r²SCAN+D3(BJ) gives W2MoS3Se3 (Cm, #8) a formation enthalpy of -0.83 eV/atom. AM05 gives LaScIn (P4/nmm) (remark: doubtful: it includes the strain energy of another functional's geometry) a formation enthalpy of -0.32 eV/atom. HSE06 hybrid DFT predicts that B4N2PAs (R3m, #160) has a formation enthalpy of -0.14 eV/atom. AM05 predicts that Ti4C2AsSe (P-6m2, #187) (remark: doubtful: it includes the strain energy of another functional's geometry) has a formation enthalpy of -1.09 eV/atom. rVV10 gives SnC2N2Te2 (P-1, #2) a formation enthalpy of 0.32 eV/atom. DFT (PBEsol) gives Sn3Si2C3 (Fmm2) (remark: doubtful: it relaxed to a cell whose proportions differ from the given one's by over 8%) a formation enthalpy of 0.63 eV/atom. vdW-DF-cx gives SrAu3 (R-3m) a formation enthalpy of -0.50 eV/atom. r2SCAN meta-GGA predicts that Pd2InHf (P4/mmm, #123) has a formation enthalpy of -0.68 eV/atom. r²SCAN+SOC gives CaAg4Zn2 (I4/mmm, #139) a formation enthalpy of -0.17 eV/atom. DFT (PBEsol) gives V2B (I4/mcm) a formation enthalpy of -0.60 eV/atom. HSE06 hybrid DFT gives Cu2STe (R3m, #160) a formation enthalpy of -0.06 eV/atom. BEEF-vdW predicts that CaPtAsN (P4/nmm, #129) has a formation enthalpy of -0.51 eV/atom. DFT (PBEsol) predicts that MgZnRh2N2 (P4/mmm, #123) has a formation enthalpy of -0.05 eV/atom. OFR2 predicts that HfWSe4 (C2/m, #12) (remark: doubtful: it includes the strain energy of another functional's geometry) has a formation enthalpy of -0.82 eV/atom. HSE06 hybrid DFT predicts that MgZn3Se3Te (P3m1, #156) has a formation enthalpy of -0.92 eV/atom. DFT-LDA predicts that GaVO4 (Cmcm) has a formation enthalpy of -2.46 eV/atom. DFT (PBEsol) predicts that Mg4Sb5As3 (P1, #1) has a formation enthalpy of -0.13 eV/atom. In experiments on In2Te (phase not stated), the formation enthalpy is -19 kcal/mol (298 K). DFT (PBEsol) predicts that In2Te (P-3m1, #164) has a formation enthalpy of -0.18 eV/atom. r2SCAN meta-GGA gives La2SnSe (R-3m, #166) a formation enthalpy of -1.57 eV/atom. optB88-vdW predicts that TiNbSnC (P-3m1, #164) has a formation enthalpy of -0.56 eV/atom. rMS-RPBEl gives Ti4Mg3 (P6/mmm) a formation enthalpy of 0.35 eV/atom. HSE06 hybrid DFT predicts that Sr2CuGe (Amm2, #38) (remark: doubtful: it includes the strain energy of another functional's geometry) has a formation enthalpy of -0.34 eV/atom. r²SCAN+SOC predicts that MgLaPd2 (P4/mmm, #123) has a formation enthalpy of -0.69 eV/atom. PBEsol+D3 gives GaO (P63mc, #186) a formation enthalpy of -1.12 eV/atom.